DFT results

PbZr0.5Sn0.5O3/YScO3 on KTaO3(001) by a dielectric-dependent hybrid+SOC → valence band discontinuity ΔEv (positive if higher in PbZr0.5Sn0.5O3) 0.511 eV, calculated band gap of PbZr0.5Sn0.5O3 3.10 eV, calculated band gap of YScO3 6.53 eV
La0.5Y0.5ScO3/K0.5Ag0.5NbO3 heterostructure, pseudomorphic on SrTiO3(001) by a dielectric-dependent hybrid+SOC → valence band discontinuity ΔEv (positive if higher in La0.5Y0.5ScO3) -0.567 eV, calculated band gap of La0.5Y0.5ScO3 6.37 eV, calculated band gap of K0.5Ag0.5NbO3 2.59 eV
AlSb/In0.6875Ga0.3125P0.3125Sb0.6875 on AlSb(001) by HSE06+SOC → valence band discontinuity ΔEv (positive if higher in AlSb) -0.346 eV, calculated band gap of AlSb 1.54 eV
K0.5Ag0.5NbO3/BiScO3 heterostructure, pseudomorphic on BiScO3(001) by a dielectric-dependent hybrid+SOC → valence band discontinuity ΔEv (positive if higher in K0.5Ag0.5NbO3) -0.231 eV, calculated band gap of K0.5Ag0.5NbO3 2.71 eV, calculated band gap of BiScO3 3.49 eV